DFT results

1. Nb₂RhAu₂ (space group Immm, no. 71), neutral Nb-on-Au antisite defect, 35-atom supercell, referenced to the pure elements: GGA-PBEsol E_form 0.61 eV
2. MgZnBi, neutral Zn vacancy in a sheet, 24-atom supercell, referenced to the pure elements: MACE-MPA-0+D3(BJ) (machine-learned potential) E_form -0.22 eV
3. NbMo₂Se₆, neutral Se vacancy (next to 1 Mo and 2 Nb) in a sheet, supercell of 27 atoms: GGA-PBEsol N(E) within ~0.4 eV of EF 0.494 states/eV per atom, M_tot per cell 0.000 μB, largest atomic spin magnetic moment 0.000 μB
4. NaSe (space group P6₃/mmc, no. 194), (11-20) face, 7.0 Å thick film: HSE mean NN distance 2.647 angstrom, z_max − z_min of the slab's atomic positions 4.692 angstrom, minimum distance between any two atoms 2.422 angstrom